DFT results

GaCuTeSe [Cc]; r2SCAN+rVV10; per-atom electron population of the occupied Cu(3d) states: 9.8; band center ε_3d − E_VBM of occupied Cu states: -2.20 eV; per-atom electron population of the occupied Ga(4s) states: 1.1; band center ε_4s − E_VBM of occupied Ga states: -7.63 eV; per-atom electron population of the occupied Ga(4p) states: 1.8; per-atom electron population of the occupied Te(5s) states: 1.7
CeAgTlF6 [P-31c]; DFT (r2SCAN); per-atom electron population of the occupied Ce(5d) states: 1.2; band center ε_5d − E_VBM of occupied Ce states: -4.27 eV; per-atom electron population of the occupied Ce(4f) states: 0.8; band center ε_4f − E_VBM of occupied Ce states: -3.07 eV; per-atom electron population of the occupied F(2p) states: 5.5; band center ε_2p − E_VBM of occupied F states: -3.50 eV
NiHfSb [P-6m2]; DFT (r2SCAN); per-atom electron population of the occupied Hf(5d) states: 3.2; occupied Hf 5d band center relative to the Fermi level: -2.61 eV; per-atom electron population of the occupied Ni(3d) states: 9.0; occupied Ni 3d band center relative to the Fermi level: -2.14 eV; per-atom electron population of the occupied Sb(5s) states: 1.4; occupied Sb 5s band center relative to the Fermi level: -10.90 eV
HoO2H2Cl [P2_1/m]; r2SCAN+rVV10; per-atom electron population of the occupied Ho(5d) states: 1.2; band center ε_5d − E_VBM of occupied Ho states: -2.91 eV; per-atom electron population of the occupied O(2p) states: 4.9; band center ε_2p − E_VBM of occupied O states: -2.87 eV; per-atom electron population of the occupied H(1s) states: 0.3; band center ε_1s − E_VBM of occupied H states: -5.59 eV
GaPtSrBa [R3m]; r2SCAN+rVV10; per-atom electron population of the occupied Ba(5p) states: 6.0; occupied Ba 5p band center relative to the Fermi level: -14.12 eV; per-atom electron population of the occupied Pt(5d) states: 9.2; occupied Pt 5d band center relative to the Fermi level: -3.24 eV; per-atom electron population of the occupied Ga(4s) states: 1.6; occupied Ga 4s band center relative to the Fermi level: -6.28 eV
AgPt3Sr2As4 [P-4m2]; DFT (r2SCAN); per-atom electron population of the occupied Pt(5d) states: 9.0; occupied Pt 5d band center relative to the Fermi level: -3.55 eV; per-atom electron population of the occupied Ag(4d) states: 9.8; occupied Ag 4d band center relative to the Fermi level: -4.99 eV; per-atom electron population of the occupied As(4s) states: 1.8; occupied As 4s band center relative to the Fermi level: -11.34 eV
La3Ir2Ga4 [C2/m]; DFT (r2SCAN); per-atom electron population of the occupied La(5d) states: 2.1; occupied La 5d band center relative to the Fermi level: -2.36 eV; per-atom electron population of the occupied La(4f) states: 0.2; occupied La 4f band center relative to the Fermi level: -1.65 eV; per-atom electron population of the occupied Ir(5d) states: 8.0; occupied Ir 5d band center relative to the Fermi level: -2.71 eV
CuTe2Cl [P2_1/c]; r2SCAN+rVV10; per-atom electron population of the occupied Cl(3p) states: 5.6; band center ε_3p − E_VBM of occupied Cl states: -3.58 eV
Sb3O4F [Cc]; DFT (r2SCAN); per-atom electron population of the occupied F(2p) states: 5.6; band center ε_2p − E_VBM of occupied F states: -3.73 eV
Bi2NiTiO6 [R3]; r2SCAN+U; per-atom electron population of the occupied Ti(3d) states: 1.9; band center ε_3d − E_VBM of occupied Ti states: -3.42 eV; per-atom electron population of the occupied O(2p) states: 5.0; band center ε_2p − E_VBM of occupied O states: -2.75 eV
Sc2BiCaO6 [R3]; DFT (r2SCAN); per-atom electron population of the occupied Bi(6s) states: 1.5; band center ε_6s − E_VBM of occupied Bi states: -8.55 eV; per-atom electron population of the occupied Bi(6p) states: 1.2; band center ε_6p − E_VBM of occupied Bi states: -4.21 eV; per-atom electron population of the occupied Sc(3d) states: 1.2; band center ε_3d − E_VBM of occupied Sc states: -3.08 eV
C12H16N6Zn [Fddd]; r2SCAN+rVV10; per-atom electron population of the occupied H(1s) states: 0.6; band center ε_1s − E_VBM of occupied H states: -5.78 eV
ordered Zr1.5Ti0.5Rh [P4/mmm]; DFT (r2SCAN); per-atom electron population of the occupied Zr(4d) states: 3.0; occupied Zr 4d band center relative to the Fermi level: -2.34 eV; per-atom electron population of the occupied Ti(3d) states: 2.9; occupied Ti 3d band center relative to the Fermi level: -1.14 eV; per-atom electron population of the occupied Rh(4d) states: 8.3; occupied Rh 4d band center relative to the Fermi level: -3.20 eV
InZn3Ba2Ge4 [P-4m2]; DFT (r2SCAN); per-atom electron population of the occupied Ba(5p) states: 6.0; occupied Ba 5p band center relative to the Fermi level: -13.79 eV; per-atom electron population of the occupied Zn(3d) states: 10; occupied Zn 3d band center relative to the Fermi level: -7.59 eV; per-atom electron population of the occupied In(5s) states: 1.2; occupied In 5s band center relative to the Fermi level: -6.36 eV
Li2PbMnF6 [R3]; r2SCAN+U; per-atom electron population of the occupied F(2p) states: 5.7; band center ε_2p − E_VBM of occupied F states: -3.53 eV
CoMg2BaH8 [P-3m1]; DFT (r2SCAN); per-atom electron population of the occupied Ba(5p) states: 6.0; occupied Ba 5p band center relative to the Fermi level: -14.34 eV; per-atom electron population of the occupied Co(3d) states: 8.1; occupied Co 3d band center relative to the Fermi level: -3.76 eV; per-atom electron population of the occupied H(1s) states: 1.5; occupied H 1s band center relative to the Fermi level: -5.70 eV
PtRh8Y3 [R-3m]; DFT (r2SCAN); per-atom electron population of the occupied Y(4d) states: 1.9; occupied Y 4d band center relative to the Fermi level: -2.54 eV; per-atom electron population of the occupied Rh(4d) states: 8.3; occupied Rh 4d band center relative to the Fermi level: -2.59 eV; per-atom electron population of the occupied Pt(5d) states: 8.9; occupied Pt 5d band center relative to the Fermi level: -3.56 eV
VTaAg6Se8 [P-4m2]; r2SCAN+rVV10; per-atom electron population of the occupied Ag(4d) states: 9.7; band center ε_4d − E_VBM of occupied Ag states: -4.07 eV; per-atom electron population of the occupied Ta(5d) states: 3.9; band center ε_5d − E_VBM of occupied Ta states: -3.21 eV; per-atom electron population of the occupied V(3d) states: 3.8; band center ε_3d − E_VBM of occupied V states: -2.52 eV
BiAg2GeTe4 [I-42m]; r2SCAN+rVV10; per-atom electron population of the occupied Ag(4d) states: 9.9; occupied Ag 4d band center relative to the Fermi level: -4.37 eV; per-atom electron population of the occupied Bi(6s) states: 2.0; occupied Bi 6s band center relative to the Fermi level: -11.24 eV; per-atom electron population of the occupied Bi(6p) states: 2.7; occupied Bi 6p band center relative to the Fermi level: -3.23 eV
NbAg3Te4 [P-43m]; r2SCAN+rVV10; per-atom electron population of the occupied Ag(4d) states: 9.8; band center ε_4d − E_VBM of occupied Ag states: -4.45 eV; per-atom electron population of the occupied Nb(4d) states: 4.3; band center ε_4d − E_VBM of occupied Nb states: -2.43 eV; per-atom electron population of the occupied Te(5s) states: 1.8; band center ε_5s − E_VBM of occupied Te states: -11.22 eV
Sn2Rh5Ge [Pbam]; DFT (r2SCAN); per-atom electron population of the occupied Rh(4d) states: 8.4; occupied Rh 4d band center relative to the Fermi level: -2.55 eV; per-atom electron population of the occupied Sn(5s) states: 1.3; occupied Sn 5s band center relative to the Fermi level: -8.59 eV; per-atom electron population of the occupied Sn(5p) states: 2.4; occupied Sn 5p band center relative to the Fermi level: -4.41 eV
Ra2SiPo2S2 [P21/m]; r2SCAN+rVV10; per-atom electron population of the occupied Si(3p) states: 2.4; per-atom electron population of the occupied Po(6p) states: 4.8; band center ε_6p − E_VBM of occupied Po states: -1.48 eV; per-atom electron population of the occupied S(3p) states: 5.0; band center ε_3p − E_VBM of occupied S states: -2.77 eV
Al2Pd5Y [I4/mmm]; DFT (r2SCAN); per-atom electron population of the occupied Y(4d) states: 2.0; occupied Y 4d band center relative to the Fermi level: -2.85 eV; per-atom electron population of the occupied Pd(4d) states: 9.3; occupied Pd 4d band center relative to the Fermi level: -3.44 eV; per-atom electron population of the occupied Al(3p) states: 2.2; occupied Al 3p band center relative to the Fermi level: -4.17 eV
NiNSe [P2_1/c]; r2SCAN+rVV10; per-atom electron population of the occupied Ni(3d) states: 8.8; occupied Ni 3d band center relative to the Fermi level: -2.42 eV; per-atom electron population of the occupied N(2p) states: 3.0; occupied N 2p band center relative to the Fermi level: -7.70 eV; per-atom electron population of the occupied Se(4p) states: 4.4; occupied Se 4p band center relative to the Fermi level: -4.59 eV
Ag2NaAsO4 [I-42m]; DFT (r2SCAN); per-atom electron population of the occupied Ag(4d) states: 9.9; band center ε_4d − E_VBM of occupied Ag states: -1.58 eV; per-atom electron population of the occupied As(4s) states: 0.5; band center ε_4s − E_VBM of occupied As states: -8.95 eV; per-atom electron population of the occupied As(4p) states: 1.2; band center ε_4p − E_VBM of occupied As states: -5.41 eV
ZnCuZrHf [P4mm]; DFT (r2SCAN); per-atom electron population of the occupied Zn(3d) states: 9.9; occupied Zn 3d band center relative to the Fermi level: -7.27 eV
Ti2Sc4Si3N3 [C2/c]; DFT (r2SCAN); per-atom electron population of the occupied N(2p) states: 4.2; occupied N 2p band center relative to the Fermi level: -4.70 eV
Sn2Fe2La2C [C2/m]; DFT (r2SCAN); per-atom electron population of the occupied La(5d) states: 2.1; occupied La 5d band center relative to the Fermi level: -2.45 eV; per-atom electron population of the occupied La(4f) states: 0.2; occupied La 4f band center relative to the Fermi level: -1.76 eV; per-atom electron population of the occupied Fe(3d) states: 6.7; occupied Fe 3d band center relative to the Fermi level: -2.68 eV
Ga5Ag3La2 [Ibam]; DFT (r2SCAN); per-atom electron population of the occupied La(5d) states: 2.1; occupied La 5d band center relative to the Fermi level: -2.12 eV; per-atom electron population of the occupied La(4f) states: 0.1; occupied La 4f band center relative to the Fermi level: -1.58 eV; per-atom electron population of the occupied Ag(4d) states: 9.7; occupied Ag 4d band center relative to the Fermi level: -5.37 eV
Ni2Co [C2/m]; DFT (r2SCAN); per-atom electron population of the occupied Co(3d) states: 7.7; occupied Co 3d band center relative to the Fermi level: -3.04 eV; per-atom electron population of the occupied Ni(3d) states: 8.8; occupied Ni 3d band center relative to the Fermi level: -2.43 eV
olivine-type ScLiSiO4; DFT (r2SCAN); per-atom electron population of the occupied Sc(3d) states: 1.1; band center ε_3d − E_VBM of occupied Sc states: -2.71 eV; per-atom electron population of the occupied Si(3p) states: 0.9; band center ε_3p − E_VBM of occupied Si states: -3.79 eV; per-atom electron population of the occupied O(2p) states: 5.1; band center ε_2p − E_VBM of occupied O states: -2.19 eV
In3ZnRhLa [Pmma]; DFT (r2SCAN); per-atom electron population of the occupied Zn(3d) states: 10; occupied Zn 3d band center relative to the Fermi level: -7.19 eV; per-atom electron population of the occupied In(5s) states: 1.1; occupied In 5s band center relative to the Fermi level: -5.69 eV; per-atom electron population of the occupied In(5p) states: 2.2; occupied In 5p band center relative to the Fermi level: -2.76 eV